Calculations on Lu5Rh3 (P63/mcm) with r2SCAN yield a ρ of 11.4 g/cm³.
Calculations on Sr$_2$Pt$_4$GaSn$_3$ (P$\bar{4}$m2) with r2SCAN yield a ρ of 10.2 g/cm³.
Calculations on La$_2$Rh$_3$ZnSn$_4$ (P$\bar{4}$m2) with r2SCAN yield a ρ of 8.43 g/cm³.
With r2SCAN, we obtain for Ag$_2$BeSiO$_4$ (Pca2$_1$) a ρ of 5.92 g/cm³.
With r2SCAN, we obtain for Ba$_5$Pd$_2$ (C2/c) (remark: elastically unstable) a ρ of 4.97 g/cm³.
With r2SCAN, we obtain for FePd3Sb8 (R-3) a ρ of 8.15 g/cm³.
With r2SCAN, we obtain for MgIn$_4$Sn (P$\bar{6}$m2) a ρ of 6.53 g/cm³.
With r2SCAN, we obtain for Ba$_3$Sr$_5$Ti$_8$O$_{24}$ (P4/mmm) a ρ of 5.49 g/cm³.
Calculations on Ca8Rh2Ga (Cm) with r2SCAN yield a ρ of 3.02 g/cm³.
With r2SCAN, we obtain for SnTaV$_3$O$_{12}$ (R3c) a ρ of 3.72 g/cm³.
Calculations on Li$_{15}$Ta$_{16}$O$_{48}$ (R3) with r2SCAN yield a ρ of 7.42 g/cm³.
Calculations on monoclinic Ca$_3$SiO$_5$ (Cm) with r2SCAN yield a ρ of 3.19 g/cm³. As measured, Ca3SiO5 (hatrurite, R3m) has a density of 3.139 g/cm³ (298 K).
With r2SCAN, we obtain for Mn$_3$VS$_8$ (P6$_3$mc) a ρ of 3.62 g/cm³.
With r2SCAN, we obtain for UAuSi (P$\bar{6}$m2) a ρ of 12 g/cm³.
With r2SCAN, we obtain for CuP3O8 (C2/m) a ρ of 3.23 g/cm³.
Calculations on BaIn$_2$Bi (Cmcm) with r2SCAN+rVV10 (remark: elastically unstable) yield a ρ of 7.06 g/cm³.
With r2SCAN, we obtain for Ba8Au5F (I-4) a ρ of 5.93 g/cm³.
With r2SCAN, we obtain for YHf$_2$F$_{11}$ (Ibam) a ρ of 5.41 g/cm³.
With r2SCAN, we obtain for YCu$_3$As$_2$ (P$\bar{3}$m1) a ρ of 7.33 g/cm³.
Calculations on Sr$_2$WO$_5$ (Cmcm) with r2SCAN yield a ρ of 5.45 g/cm³.
Calculations on Ti$_3$Au$_5$ (P4/mmm) with r2SCAN yield a ρ of 13.8 g/cm³.
Calculations on C$_9$H$_{14}$Cl$_3$HgN (Ama2) with r2SCAN+rVV10 yield a ρ of 2.30 g/cm³.
Calculations on AgBiSeF$_2$ (Cmcm) with r2SCAN yield a ρ of 6.63 g/cm³.
With r2SCAN+rVV10, we obtain for AgNO$_2$ (Imm2) (remark: elastically unstable) a ρ of 4.99 g/cm³. In experiments on it, the density is 4.453 g/cm³.
With r2SCAN, we obtain for V$_3$Ni$_4$Pt$_4$ (Immm) a ρ of 13.7 g/cm³.
With r2SCAN, we obtain for CaCuScSeS2 (Cmcm) (remark: elastically unstable) a ρ of 4.00 g/cm³.
With r2SCAN, we obtain for Sm$_3$BiO$_3$ (C2/m) (remark: 4f levels left out) a ρ of 8.28 g/cm³.
Calculations on Ba$_3$P (R$\bar{3}$m) with r2SCAN+rVV10 yield a ρ of 3.41 g/cm³.
With r2SCAN, we obtain for Co$_2$Si (Pbcm) a ρ of 7.42 g/cm³. In experiments on Co2Si (Pnma), the density is 7.28 g/cm³ (273 K).
With r2SCAN+rVV10, we obtain for C$_3$H$_{10}$N$_2$TeZn (Pbcm) a ρ of 2.54 g/cm³.
Calculations on Ba$_3$PtO$_6$ (C2/m) with r2SCAN (remark: elastically unstable) yield a ρ of 6.93 g/cm³.
With r2SCAN, we obtain for LaAuPb (P6$_3$/mmc) a ρ of 10.8 g/cm³.